Simulation summary

[r2SCAN meta-GGA] N2Zn [C2/m, #12]: V/N = 14.0 A^3/atom
[DFT-LDA] Au2In4Sb [I4mm, #107] (remark: doubtful: it includes the strain energy of another functional's geometry): formation energy from the elements = -0.01 eV/atom
[SevenNet-l3i5 (machine-learned potential)] SnTaTi2 [P4_2/mmc, #131], +2% biaxial strain in the (001) plane: strain-induced change in total energy = 10.26 meV/atom, mean in-plane normal stress in the tension-positive convention = 4.433 GPa
[rev-vdW-DF2] cinnabar (HgS), +1.5% biaxial strain in the (11-20) plane (remark: doubtful: two programs disagree under rev-vdW-DF2): calculated energy gap = 1.34 eV [measured: unstrained HgS (α (cinnabar), P3121): band gap = 2.03 eV (298 K, direct)]
[HISS] Ca3OZn [Pm-3m, #221], +1% biaxial strain in the (110) plane: mean density of states in a window of roughly ±0.2 eV centred on EF = 0.408 states/eV per atom, strain-induced change in total energy = 1.246 meV/atom, mean in-plane normal stress in the tension-positive convention = 0.968 GPa
[LAK] BiSn2Sr2 [Cmmm, #65] (remark: doubtful: it includes the strain energy of another functional's geometry): formation energy from the elements = -0.52 eV/atom
[DD-RSH-CAM] CO2 [P4_2/mnm, #136], at 1 GPa: calculated Eg (direct) = 12.74 eV
[PBEsol+SOC] Cd2CuV [P4/mmm, #123] (remark: not the ground state): mean density of states in a window of roughly ±0.2 eV centred on EF = 0.818 states/eV per atom, largest single-site spin moment (m_max) = 1.752 μB, largest absolute orbital contribution to an atom's magnetic moment = 0.035 μB
[GGA-PBEsol] paramelaconite (Cu4O3), +1.5% uniaxial strain along [100], other dimensions held (remark: doubtful): strain-induced change in total energy = 1.375 meV/atom, uniaxial normal stress (compression negative) = 2.482 GPa
[PET-OMat-S (machine-learned potential)] Ga3Mg2Si4Sr2Zn [Cm, #8]: V/N = 20.6 A^3/atom
[LAK] Ni3AgIn4 [P4/mmm], P4/mmm order with 33% unlike pairs: calculated energy gap = 0.00 eV
[MACE-MPA-0 (machine-learned potential)] AuCu4Y [F-43m, #216]: arithmetic mean of the Voigt and Reuss shear moduli = 44.04 GPa, Young's modulus E in the Hill approximation = 116.4 GPa, elastic stiffness c11 = 159.3 GPa, elastic stiffness c12 = 83.58 GPa, elastic stiffness c44 = 48.71 GPa, Poisson's ratio (Voigt–Reuss–Hill average) = 0.322
[EAM (force field)] Fe2Ni7 [P-62m]: lowest zone-center optical phonon frequency (negative if imaginary) = -80.03 cm⁻¹
[MEAM (force field)] CoMnNi14 [Amm2, #38], -1.2% uniaxial strain along [010]: strain-induced change in total energy = 1.282 meV/atom, uniaxial normal stress (compression negative) = -3.172 GPa
[GGA-PBEsol] BaBr6Ni [R-3m, #166]: V/N = 27.4 A^3/atom
[SevenNet-0 (machine-learned potential)] CoCr2Ge [F-43m, #216]: V/N = 12.0 A^3/atom
[HSE06 hybrid DFT] Ag2CaCs2MgS4 [C222, #21]: photon energy at which the absorption coefficient reaches 10 μm⁻¹ = 4.231 eV, optical reflectance for 589 nm light = 12.03 %, real part of the complex refractive index at 589 nm = 2.062, k (589 nm) = 0.000, real part of the complex refractive index at 193 nm = 1.947, k (193 nm) = 1.304
[r2SCAN meta-GGA] BaLiSSe2Y [Cmcm, #63]: harmonic mean of the directional hole effective masses = 0.576 mₑ
[PET-MAD-S 1.6 (machine-learned potential)] RbGaHf2O6 [P4/mmm], at 2.5 GPa: V/N = 14.3 A^3/atom
[rev-vdW-DF2] Ag2C2O6Pb [P-3, #147]: V/N = 14.6 A^3/atom
[HSE06 hybrid DFT] CoCu3 [Cmcm, #63], spins 90° spiral (remark: doubtful: the result may owe much to the strain of another method's geometry): relative energy vs. the run started with all spins parallel = -9.069 meV per Co atom
[GAM] Al3CdIn4La4Mg4 [P-43m, #215]: formation energy from the elements = -0.13 eV/atom
[HSE06 hybrid DFT] Cs2KRbMg2Cd2Sb4 [Fmm2], -1.2% uniaxial strain along [100]: calculated Eg (direct) = 0.891 eV, harmonic mean of the directional hole effective masses = 0.394 mₑ, strain-induced change in total energy = 0.740 meV/atom, uniaxial normal stress (compression negative) = -0.560 GPa
[HSE06+D3(BJ)] HgN6 [P2_1/c, #14]: calculated Eg (direct) = 3.499 eV
[SG4] C18H8N4O2 [C2/m, #12], at 1 GPa: calculated Eg (direct) = 1.343 eV
[GGA-PBEsol] CdCrO6SnSr [F-43m, #216] (remark: doubtful: the average over energy may be far from the value at the Fermi level itself, and can even change the other way): mean density of states in a window of roughly ±0.2 eV centred on EF = 0.375 states/eV per atom
[GGA-PBEsol] MoN2V [P-6m2, #187]: Debye temperature derived from elastic moduli = 872.8 K
[QSGW] B1 BaS, +0.8% biaxial strain in the (111) plane: calculated energy gap = 4.13 eV [measured: unstrained BaS (Fm-3m): band gap = 3.78 eV]
[r2SCAN meta-GGA] PbPt7 [Fm-3m, #225], +2% biaxial strain in the (110) plane, other dimensions held (remark: doubtful): strain-induced change in total energy = 18.37 meV/atom
[GFN1-xTB (tight binding)] Al5As2P2Sb [C2, #5]: V/N = 22.0 A^3/atom
[PET-OMat-S+D3(BJ) (machine-learned potential)] Al2As2In3P3 [R3m, #160], -2.4% biaxial strain in the (0001) plane: strain-induced change in total energy = 12.86 meV/atom, mean in-plane normal stress in the tension-positive convention = -3.591 GPa
[HISS] MoN4Na2Si [I-4, #82], +4.5% biaxial strain in the (001) plane: effective mass of electrons = 0.99 mₑ